r2SCAN run on Fe5Ge (space group P-3m1) finished: lowest optical phonon at the zone centre (negative if imaginary) = 130.5 cm⁻¹
r2SCAN run on tetragonal RuMo2Ti2 (space group I4/mmm) finished: formation energy = -0.46 eV per atom
LDA run on rhombohedral ZnCd2MgTe4 (space group R3m) finished: hole mass (harmonic mean over directions) = 0.190 m_e
r2SCAN run on LiBSiO4 (space group I-4) finished: calculated smallest direct gap = 7.910 eV
HSE06 run on Rb3OI (space group Pm-3m) finished: calculated smallest direct gap = 1.669 eV, hole mass (harmonic mean over directions) = 1.183 m_e
PET-MAD-S 1.6 (machine-learned potential) run on trigonal ZnLiCsF6 (space group P312), fixed CsLiHgF6 cell finished: lowest optical phonon at the zone centre (negative if imaginary) = 48.91 cm⁻¹
r2SCAN run on Nb2Ru (space group P-3m1), at 6 GPa finished: volume = 16.0 Å³ per atom
r2SCAN+SOC run on tetragonal In2Nb5Ta (space group I4/mmm) finished: volume = 18.8 Å³ per atom
PBEsol run on trigonal Al3CuIrMo3 (space group P3m1) (remark: doubtful: the average over energy may be far from the value at the Fermi level itself, and can even change the other way) finished: density of states within about 0.2 eV of the Fermi level = 0.544 states/eV per atom
optB88-vdW run on tetragonal Sc2Ba2O5 (space group P4/mmm) finished: calculated band gap = 1.57 eV
TM run on PdIn2 (space group Fm-3m) finished: density of states within about 0.4 eV of the Fermi level = 0.396 states/eV per atom
r2SCANh run on Pb4SSe2Te (space group R3m), +3% biaxial strain in the (11-20) plane, other dimensions held finished: calculated band gap = 1.29 eV
HSE06 run on orthorhombic Sn4Fe2Ir2CaSr (space group C222) (remark: not the ground state) finished: density of states within about 0.2 eV of the Fermi level = 0.305 states/eV per atom, spin polarisation near the Fermi level = 41.99 %, largest spin moment on one atom = 3.361 μB
LAK run on WNi3 (space group Pm-3n) (remark: doubtful: it includes the strain energy of another functional's geometry) finished: formation energy = 0.12 eV per atom
r2SCAN run on rhombohedral LiNiBa2 (space group R3m) finished: volume = 37.3 Å³ per atom
r2SCAN run on monoclinic NaSbS2 (space group C2/c) finished: mean lattice thermal conductivity at 300 K = 1.479 W/(m K), mean lattice thermal conductivity at 300 K with a single isotope of each element = 1.485 W/(m K)
SevenNet-0 (machine-learned potential) run on tetragonal Al3Ga2Sc (space group P-4m2) (remark: doubtful: the cell is unstable against strain in DFT) finished: elastic constant C11 = 89.48 GPa, elastic constant C12 = 62.03 GPa, elastic constant C13 = 48.00 GPa, elastic constant C33 = 106.3 GPa, elastic constant C44 = -17.19 GPa
r2SCAN+SOC run on FrAu3S2 (space group P-3m1) finished: volume = 30.7 Å³ per atom
rVV10 run on monoclinic VTaHf2S4Se4 (space group C2/m) (remark: without LO-TO splitting) finished: highest zone-center phonon frequency = 320 cm⁻¹
r2SCAN run on tetragonal Bi3Cd2Mg2Cs (space group P4mm) finished: volume = 34.0 Å³ per atom
r2SCAN run on rhombohedral MgCd4S4Se (space group R3m), (11-20) biaxial strain, ε = +0.8% finished: lattice constant c = 51.43 Å, density = 4.400 g/cm³, mean distance to the nearest neighbour = 2.535 Å, shortest distance from Cd to its first shell of neighbours = 2.547 Å, longest distance from Cd to its first shell of neighbours = 2.658 Å, strain normal to the (11-20) plane = -0.787 %
MACE-MPA-0 (machine-learned potential) run on tetragonal Zn4Mg (space group I4/m) finished: volume = 16.1 Å³ per atom
PET-OMAD-S (machine-learned potential) run on HfZr3Au2 (space group P4mm) finished: lowest optical phonon at the zone centre (negative if imaginary) = 55.47 cm⁻¹
PBEsol run on monoclinic ScSr2SbO6 (space group C2/m) finished: static dielectric constant = 21.7 [experiment: ScSr2SbO6 (tetragonal): static permittivity 12.5 (at 1 MHz)]
r2SCAN run on orthorhombic NbSn2ScO6 (space group Amm2) finished: formation energy = -2.49 eV per atom
HSE12s+SOC run on MnP-type PtGe finished: calculated band gap = 0.00 eV [experiment: band gap 0 eV (B31, a metal, no gap)]
GFN1-xTB (tight binding) run on monoclinic Zr2TiS2Se4 (space group C2/m), (010) biaxial strain, ε = +2.25% (remark: doubtful: it relaxed to a cell whose proportions differ from the given one's by over 8%; without LO-TO splitting) finished: highest zone-center phonon frequency = 287 cm⁻¹
r2SCAN+D3(BJ)-ATM run on MgLa2Al7 (space group P-4m2) finished: formation energy = -0.36 eV per atom
SevenNet-0 (machine-learned potential) run on trigonal Pd9VTa2 (space group P-3m1) finished: volume = 15.4 Å³ per atom
MACE-MPA-0 (machine-learned potential) run on Ti5Mo3 (space group Im-3m) finished: shear modulus (Hill average) = 8.19 GPa, Young's modulus (Hill average) = 23.94 GPa, elastic constant C11 = 120.7 GPa, elastic constant C12 = 98.07 GPa, elastic constant C44 = 6.59 GPa, Poisson's ratio (Hill average) = 0.462
MACE-MPA-0 (machine-learned potential) run on tetragonal CoZrGe2 (space group P4/nmm) finished: lowest optical phonon at the zone centre (negative if imaginary) = 85.80 cm⁻¹
PBEsol run on monoclinic SnSr2SiO6 (space group P21) finished: mean electronic relative permittivity = 3.335, long-wavelength refractive index (mean over directions) = 1.826